orthorhombic Ca6 Li2 Zn1(100) surface [Fmmm, No. 69] | r²SCAN | surface energy σ 0.51 J m⁻²
Pb(HCO2)2 [P212121] | r2SCAN+rVV10 | bulk modulus B$_{0}$ 41 GPa
hexagonal Mg1 O1 Sc2 [P6$_{3}$/mmc, No. 194] | anisotropic Eliashberg theory in r2SCAN | r2SCAN superconducting critical temperature from the anisotropic Eliashberg equations 0.2 K
Tm3Cu4Ge4 [Immm] | isotropic Eliashberg theory in r2SCAN | isotropic Migdal–Eliashberg critical temperature 0.0 K
cubic Al3 Co3 Si4 [Im$\bar{3}$m, No. 229] | r²SCAN | net magnetization 0.00 μ_B/atom
Ga3AlSe4 [P63mc] | strained cells' stresses (r2SCAN+rVV10) | longitudinal (P-wave) modulus fed into AMSET 58 GPa
tetragonal Ga2 Mg1 N4 Si1 [I$\bar{4}$2m, No. 121] | HSE | HSE06 Fermi surface complexity factor for electrons 1 | HSE06 electron effective mass along the lightest direction 0.28 m₀ | HSE06 conduction-band effective mass in the heavy-mass direction 0.37 m₀ | minimum same-k energy spacing from the lowest conduction band to the next near the conduction band minimum in HSE06 0.37 eV | assured electron Fermi-surface complexity factor N$_{v}$*K* at the HSE06 level 1 | assured m*$_{DOS}$,e (HSE06) 0.30 m₀
triclinic Hf7 O16 Zr1 [P1, No. 1], gap: HSE06, wavelength: 532, thickness: 500 | r2SCAN with independent particles and HSE06's gap, at long wavelengths | long-wavelength refractive index (IPA) 2.10 | zero-frequency birefringence at the independent-particle level 0.050